Task: estimate the r²SCAN+SOC result for C8H8Br4 (P21/c, no. 14) (1.5 GPa).
Answer: directional harmonic mean hole mass ⟨1/mh*⟩⁻¹ 1.339 m₀

Q: What does rev-vdW-DF2 give for BaP2O4H4 (Ccce) (+1% uniaxial strain along [001], other dimensions held)?
A: The directional harmonic mean hole mass ⟨1/mh*⟩⁻¹ is 1.520 m₀, the strain energy per atom is 0.048 meV atom⁻¹ and the uniaxial tensile stress (negative in compression) is 0.503 GPa.

Task: estimate the r²SCAN result for lanthanum stannate (La2Sn2O7) (Fd-3m, no. 227) (-3% axial strain along [001] at fixed cross-section).
Answer: directional harmonic mean hole mass ⟨1/mh*⟩⁻¹ 0.971 m₀, strain energy per atom 11.31 meV atom⁻¹ and uniaxial tensile stress (negative in compression) -8.773 GPa

Task: estimate the r²SCAN result for Pb2Zn3Se5 (R3m, no. 160) (3 GPa).
Answer: directional harmonic mean hole mass ⟨1/mh*⟩⁻¹ 0.463 m₀

Q: What does r²SCAN+D3(BJ) give for C4Cl2F6Te (C2/c, no. 15) (remark: doubtful)?
A: The directional harmonic mean hole mass ⟨1/mh*⟩⁻¹ is 3.055 m₀.

Task: estimate the r²SCAN result for H3GaNF3 (Aem2) (+2.25% biaxial strain in the (010) plane) (remark: doubtful).
Answer: directional harmonic mean hole mass ⟨1/mh*⟩⁻¹ 3.662 m₀

Task: estimate the r²SCAN result for FrNa2Ag3Sb2 (R-3m, no. 166) (remark: doubtful: it relaxed to a cell whose proportions differ from the given one's by over 8%).
Answer: directional harmonic mean hole mass ⟨1/mh*⟩⁻¹ 0.247 m₀

Q: What does MS-PBEl give for C2H4O2SSe (Pc, no. 7)?
A: The directional harmonic mean hole mass ⟨1/mh*⟩⁻¹ is 1.881 m₀.

Task: estimate the HSE result for Rb2Ge2Se5 (P21/c, no. 14) (at the lattice parameters of K2Ge2Se5) (remark: doubtful).
Answer: directional harmonic mean hole mass ⟨1/mh*⟩⁻¹ 4.239 m₀

Task: estimate the N12 result for C4H5IN2O (P-1, no. 2) (-1.5% (010) biaxial strain).
Answer: directional harmonic mean hole mass ⟨1/mh*⟩⁻¹ 3.140 m₀

Q: What does DFT-LDA give for Cd5ZnS5Se (Cm, no. 8)?
A: The directional harmonic mean hole mass ⟨1/mh*⟩⁻¹ is 0.280 m₀.

Q: What does GGA-PBEsol give for Si2C3 (C2/m, no. 12)?
A: The directional harmonic mean hole mass ⟨1/mh*⟩⁻¹ is 0.412 m₀ and the median energy of optical transitions is 5.501 eV.

Task: estimate the r²SCAN result for BaCaHgP2 (P1, no. 1) (ordered, space group P1, 64% unlike pairs).
Answer: directional harmonic mean hole mass ⟨1/mh*⟩⁻¹ 0.329 m₀ and energy relative to the ordered Cmc21 structure 73.78 meV atom⁻¹

Q: What does r²SCAN-L give for Na2SnMoN4 (I-4, no. 82)?
A: The directional harmonic mean hole mass ⟨1/mh*⟩⁻¹ is 2.023 m₀.

Task: estimate the SCAN result for Mg2CdSnO4 (Imm2).
Answer: directional harmonic mean hole mass ⟨1/mh*⟩⁻¹ 0.485 m₀

When ZnTe (phase not stated) is measured, the hole mass is 0.6 m_e (directional geometric average mass).
Q: What does GGA-PBEsol give for wurtzite ZnTe (P63mc)?
A: The directional harmonic mean hole mass ⟨1/mh*⟩⁻¹ is 0.225 m₀.

Q: What does mTASK give for Cs3H2F (Immm) (remark: doubtful)?
A: The directional harmonic mean hole mass ⟨1/mh*⟩⁻¹ is 1.829 m₀.

Q: What does mTASK give for CHN5O3 (Cc, no. 9) (-2.4% axial strain along [001] at fixed cross-section) (remark: doubtful)?
A: The directional harmonic mean hole mass ⟨1/mh*⟩⁻¹ is 5.194 m₀.

Q: What does r²SCAN give for Sr2HfPtO6 (C2/m, no. 12) (5 GPa) (remark: doubtful)?
A: The directional harmonic mean hole mass ⟨1/mh*⟩⁻¹ is 2.910 m₀.

Q: What does r²SCAN give for Y2NiO4 (I4/mmm, no. 139) (remark: doubtful)?
A: The directional harmonic mean hole mass ⟨1/mh*⟩⁻¹ is 0.778 m₀.

Q: What does MS-B86bl give for Cd2Be4Se3Te3 (P3m1, no. 156)?
A: The directional harmonic mean hole mass ⟨1/mh*⟩⁻¹ is 0.377 m₀.

Task: estimate the GGA-PBEsol result for Tl2SeCl4Br2 (I4/mmm).
Answer: directional harmonic mean hole mass ⟨1/mh*⟩⁻¹ 1.268 m₀

Task: estimate the r²SCAN result for CdBH5 (C2/c) (-1% biaxial strain in the (001) plane).
Answer: directional harmonic mean hole mass ⟨1/mh*⟩⁻¹ 0.913 m₀

Q: What does mBJ give for Cs2SrSnGeTe4 (Cm, no. 8)?
A: The directional harmonic mean hole mass ⟨1/mh*⟩⁻¹ is 0.608 m₀.